Calculated properties

Formula, Case, Functional, Remark, "Relative Gibbs energy of the pre-reactive complex (25 °C, separated reactants as zero) [kJ/mol]", G(adduct intermediate) − G(separated reactants) at 25 °C [kJ/mol], Gibbs free energy of the product complex relative to the separated reactants at 25 °C [kJ/mol]
splitting of the silicon–oxygen bond in Si(OH)2F-OH by an F⁻ ion in water, "3 additional explicit water molecules, 1 M etchant, associative mechanism", PBE0-D3(BJ)/SMD//B3LYP-D4, this method missed its lab check, -2.6, 5.9, 14.8